Calculated properties

We ran HSE06 on UAc3O7 (Cmcm) (remark: without spin-orbit coupling) and found that its least vertical distance from the electrons' band to the next, near its edge, in HSE06, up to 5 eV is 0.00 eV.
When orthorhombic ZnSiN2 (Pna21) is calculated with HSE06, the least vertical distance from the electrons' band to the next, near its edge, in HSE06, up to 5 eV is 1.90 eV.
When neodymium metaphosphate (NdP3O9) (C2221) is calculated with HSE06 (remark: without spin-orbit coupling), the least vertical distance from the electrons' band to the next, near its edge, in HSE06, up to 5 eV is 0.02 eV.
We ran HSE06 on In2Se2S (I41md) (carriers: electrons) and found that its least vertical distance from the electrons' band to the next, near its edge, in HSE06, up to 5 eV is 0.92 eV.